DFT results

K2MgCrF7 (space group No. 74)
functional: PBE+U
formation enthalpy: -3.3 eV per atom